Within DD-RSH-CAM, P on Si's site in Al2SiO5 (Pnnm) is found to have a transition level above valence band (+1/-1) of 7.70 eV and a transition level below conduction band (+1/-1) of 1.69 eV.
A missing arsenic atom (v(As)) in Sb₄As₂Se₃ (No. 12) was studied in r2SCAN+rVV10 with HSE06 band edges (remark: further charges may be stable), where its transition level above valence band (+1/0) equals 0.07 eV and its transition level below conduction band (+1/0) equals 0.00 eV.
A substitutional Sm impurity at the Pt site in SnPt$_{2}$S$_{6}$ (C2/m) was studied in DD-RSH-CAM (remark: 4f levels left out), where its transition level above valence band (0/-1) equals 0.30 eV and its transition level below conduction band (0/-1) equals 1.69 eV.
Within r2SCAN with HSE06 band edges, antisite aluminum on the nitrogen sublattice (Al(N)) in Al₃O₃N (No. 166) is found to have a transition level above valence band (0/-1) of 4.75 eV and a transition level below conduction band (0/-1) of 1.10 eV.
Antisite molybdenum on the bismuth sublattice (Mo(Bi)) in Bi₁₀Mo₃O₂₄ (No. 5) (Wyck. 4c, x/a = 0.24, y/b = 0.48, z/c = 0.81) was studied in DD-RSH-CAM (remark: From another starting structure this defect rearranged the whole cell, so a lower form exists, its energies are upper limits, and its levels may be wrong), where its transition level above valence band (+3/+2) equals 2.91 eV, its transition level below conduction band (+3/+2) equals 1.66 eV, its transition level above valence band (+2/0) equals 3.03 eV, its transition level below conduction band (+2/0) equals 1.55 eV, its transition level above valence band (0/-1) equals 3.58 eV and its transition level below conduction band (0/-1) equals 1.00 eV.
A missing strontium atom (v(Sr)) in SrIn₂Se₄ (No. 70) (Wyckoff site 8b, x = 0.12, y = 0.12, z = 0.62) was studied in r2SCAN+rVV10 with HSE06 band edges, where its transition level above valence band (+2/0) equals 0.60 eV, its transition level below conduction band (+2/0) equals 1.96 eV, its transition level above valence band (0/-1) equals 0.86 eV, its transition level below conduction band (0/-1) equals 1.69 eV, its transition level above valence band (-1/-2) equals 0.86 eV and its transition level below conduction band (-1/-2) equals 1.69 eV.
N on O's site in zircon-type LuVO4 (I41/amd) was studied in HSE, where its transition level above valence band (+1/0) equals 1.43 eV, its transition level below conduction band (+1/0) equals 3.05 eV, its transition level above valence band (0/-1) equals 2.27 eV and its transition level below conduction band (0/-1) equals 2.21 eV.
La on Ca's site in Ca2GeSiN4 (I-4) (site 2a at 0 0 0) was studied in HSE, where its transition level above valence band (+1/-1) equals 3.95 eV, its transition level below conduction band (+1/-1) equals 1.06 eV, its transition level above valence band (-1/-3) equals 4.31 eV and its transition level below conduction band (-1/-3) equals 0.70 eV.
Within r2SCAN with HSE06 band edges, a missing sulfur atom (v(S)) in Sr₂ZnTiS₅ (No. 36) (4a site at (0, 0.28, 0.04)) (remark: further charges may be stable; By its imaginary polar vibration the perfect crystal would distort at 0 K, and these numbers are for the undistorted form) is found to have a transition level above valence band (+2/+1) of 0.91 eV and a transition level below conduction band (+2/+1) of 0.36 eV.
Within HSE, substitutional fluorine on the oxygen site (F(O)) in CsNO₂ (No. 152) is found to have a transition level above valence band (+1/0) of 0.78 eV and a transition level below conduction band (+1/0) of 3.52 eV.
Within r2SCAN with HSE06 band edges, substitutional boron on the aluminum site (B(Al)) in 2H-AlN is found to have a transition level above valence band (+1/0) of 0.14 eV and a transition level below conduction band (+1/0) of 5.46 eV.
Substitutional iodine on the selenium site (I(Se)) in PtSnSe (No. 29) was studied in HSE (remark: further charges may be stable), where its transition level above valence band (+1/0) equals 0.64 eV and its transition level below conduction band (+1/0) equals 0.00 eV.
Substitutional nitrogen on the oxygen site (N(O)) in CaZrGeO₅ (No. 2) (2i site at (0.31, 0.89, 0.63)) was studied in r2SCAN with HSE06 band edges (remark: further charges may be stable), where its transition level above valence band (+3/+2) equals 1.59 eV, its transition level below conduction band (+3/+2) equals 4.08 eV, its transition level above valence band (+2/+1) equals 1.94 eV, its transition level below conduction band (+2/+1) equals 3.73 eV, its transition level above valence band (+1/0) equals 1.94 eV and its transition level below conduction band (+1/0) equals 3.73 eV.
Within r2SCAN+rVV10 with HSE06 band edges, Ca vacancy in Ca3SnTe4 (P4/mmm) (site 1a at 0 0 0) is found to have a transition level above valence band (0/-1) of 0.00 eV, a transition level below conduction band (0/-1) of 0.97 eV, a transition level above valence band (-1/-2) of 0.00 eV and a transition level below conduction band (-1/-2) of 0.97 eV.
Within r2SCAN with HSE06 band edges, Si on As's site in AlAsO4 (P3121) (remark: further charges may be stable) is found to have a transition level above valence band (0/-1) of 2.84 eV and a transition level below conduction band (0/-1) of 3.44 eV.
Within HSE, interstitial oxygen (Oᵢ) in Ag₂W₂O₇ (No. 2) is found to have a transition level above valence band (-1/-2) of 1.65 eV and a transition level below conduction band (-1/-2) of 1.21 eV.